First-principles data

With r2SCAN+SOC, we obtain for NbTa7C2N2 (space group Pm, #6) (-1.2% (010) biaxial strain) a density of states within about 0.4 eV of the Fermi level of 0.355 states/eV per atom.

Calculations on Ca3Cu2O4Cl2 (space group I4/mmm) with DFT-PBE (remark: doubtful) yield a density of states within about 0.4 eV of the Fermi level of 0.148 states/eV per atom.

With DFT-r2SCAN, we obtain for MoWC (space group Pnc2, #30) (+2% [100] uniaxial strain) a density of states within about 0.4 eV of the Fermi level of 0.499 states/eV per atom, an energy relative to the unstrained cell of 5.830 meV/atom and a uniaxial stress, positive in tension of 7.714 GPa.

Calculations on Nb2AsP (space group Cm, #8) (+2% [001] uniaxial strain) with WC yield a density of states within about 0.4 eV of the Fermi level of 0.272 states/eV per atom.

Calculations on orthorhombic TiNiSi (space group Pnma) (-1.5% biaxial strain in the (010) plane) with DFT-PBE yield a density of states within about 0.4 eV of the Fermi level of 0.540 states/eV per atom.

With DFT-PBE, we obtain for MoTiN2 (space group P-6, #174) (remark: doubtful) a density of states within about 0.4 eV of the Fermi level of 0.239 states/eV per atom.

Calculations on Co2Si (space group Pnma) (spins ferromagnetic) with DFT-PBE yield a density of states within about 0.4 eV of the Fermi level of 0.981 states/eV per atom, a spin polarisation near the Fermi level of -7.72 % and a largest spin moment on one atom of 0.400 μB.

With DFT-PBE, we obtain for CrWO4 (space group Cmmm, #65) (+0.5% [001] uniaxial strain) (remark: doubtful) a density of states within about 0.4 eV of the Fermi level of 0.197 states/eV per atom.

With DFT-PBE, we obtain for NiCoSi4 (space group C2/m, #12) (-1.5% [001] uniaxial strain) a density of states within about 0.4 eV of the Fermi level of 0.198 states/eV per atom, an energy relative to the unstrained cell of 1.704 meV/atom and a uniaxial stress, positive in tension of -2.882 GPa.

Calculations on TiZnMnO4 (space group Imma, #74) (-1.5% [001] uniaxial strain) with DFT-PBE yield a density of states within about 0.4 eV of the Fermi level of 0.332 states/eV per atom, a spin polarisation near the Fermi level of 48.37 %, a largest spin moment on one atom of 3.840 μB, an energy relative to the unstrained cell of 1.092 meV/atom and a uniaxial stress, positive in tension of -1.788 GPa.

Calculations on Ta5W2C7 (space group R-3m) (+2% uniaxial strain along [1-100], other dimensions held) with DFT-r2SCAN yield a density of states within about 0.4 eV of the Fermi level of 0.351 states/eV per atom, an energy relative to the unstrained cell of 7.621 meV/atom and a uniaxial stress, positive in tension of 10.89 GPa.

With DFT-PBE, we obtain for HfWO4 (space group Pmn21) (+1.2% biaxial strain in the (001) plane) a density of states within about 0.4 eV of the Fermi level of 0.385 states/eV per atom, an energy relative to the unstrained cell of 2.729 meV/atom and a mean in-plane stress, positive in tension of 2.958 GPa.

With r2SCAN+rVV10, we obtain for pyrite IrTe2 a density of states within about 0.4 eV of the Fermi level of 0.637 states/eV per atom.

With DFT-PBEsol, we obtain for Nb2Zr3HfN6 (space group P3m1, #156) a density of states within about 0.4 eV of the Fermi level of 0.373 states/eV per atom.

Calculations on TiWHf2O8 (space group Pm, #6) (-0.8% (001) biaxial strain) with revPBE yield a density of states within about 0.4 eV of the Fermi level of 0.330 states/eV per atom, a spin polarisation near the Fermi level of 33.61 % and a largest spin moment on one atom of 0.403 μB.

Calculations on PbSi2Ge3 (space group I-4m2, #119) (atomic ordering with I-4m2 symmetry) with rSCAN yield a density of states within about 0.4 eV of the Fermi level of 0.087 states/eV per atom.

Calculations on δ-MoN (space group P63mc) with DFT-PBEsol yield a density of states within about 0.4 eV of the Fermi level of 0.403 states/eV per atom.

With DFT-PBEsol, we obtain for CoIr7Sc4 (space group C2/m, #12) (+1.6% [001] uniaxial strain) a density of states within about 0.4 eV of the Fermi level of 0.852 states/eV per atom, an energy relative to the unstrained cell of 3.727 meV/atom and a uniaxial stress, positive in tension of 4.687 GPa.

With DFT-r2SCAN, we obtain for Ca3Sn2Te7 (space group I4/mmm) (at 2 GPa) a density of states within about 0.4 eV of the Fermi level of 0.398 states/eV per atom.

Calculations on Ba2Sr2Sn3Si5 (space group Cm) (-1% biaxial strain in the (001) plane) with DFT-PBE yield a density of states within about 0.4 eV of the Fermi level of 0.211 states/eV per atom, an energy relative to the unstrained cell of 1.633 meV/atom and a mean in-plane stress, positive in tension of -0.864 GPa.

With DFT-PBE, we obtain for V2C (space group Fd-3m) a density of states within about 0.4 eV of the Fermi level of 0.932 states/eV per atom.

With PW91, we obtain for Ga4VNbSc2Sb4 (space group C222, #21) a density of states within about 0.4 eV of the Fermi level of 0.523 states/eV per atom.

With DFT-PBEsol, we obtain for Al5Nb (space group P6_322, #182) (remark: doubtful) a density of states within about 0.4 eV of the Fermi level of 0.495 states/eV per atom.

Calculations on GeMoO5 (space group Pmn2_1, #31) with DFT-r2SCAN yield a density of states within about 0.4 eV of the Fermi level of 0.139 states/eV per atom.

Calculations on PdNiAg2 (space group Pmmm) (no spin) with rSCAN (remark: doubtful) yield a density of states within about 0.4 eV of the Fermi level of 0.894 states/eV per atom.

Calculations on Cu2HgAgLa4Sb8 (space group I-42m, #121) (-1% [001] uniaxial strain) with DFT-PBE (remark: doubtful) yield a density of states within about 0.4 eV of the Fermi level of 0.218 states/eV per atom and an energy relative to the unstrained cell of 0.509 meV/atom.

With rSCAN, we obtain for RuBiO3 (space group P4mm, #99) a density of states within about 0.4 eV of the Fermi level of 0.477 states/eV per atom.

With DFT-PBEsol, we obtain for A-site-ordered spinel Cr4GaCuS8 (remark: doubtful) a density of states within about 0.4 eV of the Fermi level of 0.133 states/eV per atom and a spin polarisation near the Fermi level of 39.67 %.

Calculations on Cd3Mn3O8 (space group C2/m, #12) (+1.5% [010] uniaxial strain) with DFT (LDA) (remark: doubtful) yield a density of states within about 0.4 eV of the Fermi level of 0.220 states/eV per atom and a spin polarisation near the Fermi level of 48.53 %.

With DFT-PBEsol, we obtain for Co2Pd3Si10 (space group I4/mmm) (on the lattice of Co2Ni3Si10) a density of states within about 0.4 eV of the Fermi level of 0.166 states/eV per atom.

Calculations on Mo2Nb2Ge3Si5 (space group Amm2, #38) with DFT-r2SCAN yield a density of states within about 0.4 eV of the Fermi level of 0.280 states/eV per atom.

With PBE+D3, we obtain for Au2Ba3 (space group R-3, #148) (+2% (0001) biaxial strain) a density of states within about 0.4 eV of the Fermi level of 0.784 states/eV per atom.